Simulation summary

| Formula | Symmetry | Case | Theory | Remark | Result |
|---|---|---|---|---|---|
| trigonal AuGeAs | P3m1 | - | PBEsol | - | formation energy 0.06 eV per atom |
| trigonal Cd$_{4}$Zn$_{2}$Se$_{5}$Te | P3m1 | at 2 GPa | r²SCAN | - | change in volume -3.527 % |
| orthorhombic In$_{2}$GaBSbP$_{3}$ | Pmm2 | - | HSE06 | - | formation energy -0.13 eV per atom |
| trigonal SbSeCl | P3m1 | - | r²SCAN+D3(BJ) | without LO-TO splitting | highest zone-center phonon frequency 227 cm⁻¹ |
| KLiZrF6 | P312 | - | HSE06 | - | calculated smallest direct gap 9.502 eV; shear modulus (Hill average) 12.19 GPa; Young's modulus (Hill average) 31.51 GPa; elastic constant C11 49.67 GPa; elastic constant C12 22.30 GPa; elastic constant C13 14.84 GPa |
| tetragonal ordered Ta$_{0.5}$Nb$_{0.5}$Co$_{2}$Al$_{3}$ | I4/mmm | biaxial ε$_{∥}$ = +0.5%, (100) plane | HSE06 | - | volume 12.9 Å³ per atom |
| Ru2AlCu | R-3m | on the lattice of Ru2NiCu | PBEsol | - | lowest optical phonon at the zone centre (negative if imaginary) 80.65 cm⁻¹ |
| Cu2InScSe3S | P1 | - | r²SCAN | without LO-TO splitting | highest zone-center phonon frequency 344 cm⁻¹ |
| rhombohedral TiVMo$_{2}$O$_{6}$ | R3 | biaxial ε$_{∥}$ = +3.6%, (0001) plane | vdW-DF-C09 | doubtful: the cells may be in different spin or electronic states, so their differences needn't come from the stated change | net magnetic moment 0.41 μB per atom |
| orthorhombic ordered In$_{0.8}$Al$_{0.2}$Sb | Imm2 | - | r²SCAN | - | mean electron effective mass 0.03 electron masses |
| monoclinic RbSnH$_{2}$ | C2 | - | N12-SX | - | calculated smallest direct gap 2.565 eV |
| monoclinic ordered WSi$_{0.5}$Ge$_{0.5}$ | P2/m | - | r²SCAN+SOC | - | volume 14.9 Å³ per atom |
| InAl2NAs2 | P3m1 | -0.5% biaxial strain in the (0001) plane | SCAN | - | calculated band gap 0.00 eV |
| cubic LaPtCu$_{4}$ | F-43m | - | LDA | - | formation energy -0.29 eV per atom |
| orthorhombic FrK$_{3}$Cl$_{4}$ | Cmmm | - | PET-MAD-S 1.6 (machine-learned potential) | - | shear modulus (Hill average) 9.81 GPa; Young's modulus (Hill average) 24.63 GPa; Poisson's ratio (Hill average) 0.255; longitudinal speed of sound in a polycrystal 3.238 km/s; transverse speed of sound in a polycrystal 1.857 km/s; elastic Debye temperature 187.4 K |
| monoclinic LiNaZnS$_{2}$ | C2/c | - | r²SCAN | - | volume 21.8 Å³ per atom |
| kesterite-type Cu$_{2}$ZnSnSe$_{4}$ | - | biaxial ε$_{∥}$ = -0.5%, (100) plane | r²SCAN+rVV10 | - | energy relative to the unstrained cell 0.263 meV/atom; mean in-plane stress, positive in tension -0.370 GPa |
| trigonal Hf$_{2}$TiS$_{6}$ | P-3m1 | biaxial ε$_{∥}$ = -1%, (0001) plane | rVV10 | - | energy relative to the unstrained cell 2.229 meV/atom; mean in-plane stress, positive in tension -1.671 GPa |
| trigonal NiAuBi$_{2}$ | P-3m1 | - | PBEsol | - | calculated band gap 0.00 eV |
| orthorhombic ordered Sr$_{0.5}$Ca$_{0.5}$Al$_{2}$PtPb | Amm2 | - | HSE06 | - | formation energy -0.72 eV per atom |
| trigonal ordered Sr$_{0.5}$Ca$_{0.5}$CuGa | P-3m1 | - | vdW-DF3-opt1 | - | formation energy -0.34 eV per atom |
| orthorhombic ZnSiN$_{2}$ | - | [001]–[100] shear strain: +5.4% | r²SCAN+D3(BJ)-ATM | - | energy relative to the unstrained cell 9.439 meV/atom; shear stress 5.480 GPa |
| tetragonal ordered In$_{0.2}$Al$_{0.8}$Sb | I-4 | - | HISS+SOC | - | lowest optical phonon at the zone centre (negative if imaginary) 74.56 cm⁻¹ |
| rhombohedral Ba$_{2}$AuO$_{2}$Cl | R-3m | - | PBEsol | - | long-wavelength refractive index (mean over directions) 1.946; birefringence (extraordinary less ordinary index) -0.016 |